Computed values

| Formula | Symmetry | System | Theory | Calculated band-gap energy [eV] |
|---|---|---|---|---|
| rhombohedral AlMo₃Nb₃V | R3 | - | LDA | 0.00 |
| trigonal HfPtS₈Sn₂ | P3m1 | +3.6% equibiaxial strain in (0001), other strain components zero | evGW0@PBEsol | 1.29 |